* surface-fluorinated (-111)-oriented monoclinic HfO2 (fluorine areal density 18.3 nm⁻²), surface Hf atom (bonded to 3 O and 4 F, and to Cl of the adsorbate; 2.1 Å below the adsorbate-free surface's top heavy atom) beside intact adsorbed AlMe2Cl, areal coverage of 0.76 per square nanometer: r2SCAN+rVV10 (remark: the surface is metastable, as it has a lower form; a bond of the surface opens) shortest Hf–O bond 1.96 angstrom, distance from Hf to its farthest bonded O neighbor 2.33 angstrom, shortest Hf–F bond 2.05 angstrom, distance from Hf to its farthest bonded F neighbor 2.41 angstrom, d(Hf–Cl_ads) 2.66 angstrom